Simulation summary

[r2SCAN] W2MnPtNi2 (P4mm), +1.6% biaxial strain in the (100) plane: near-Fermi-level density of states (DOS, window half-width ≈ 0.4 eV) = 0.778 states/eV per atom, largest on-site spin moment = 3.492 μ_B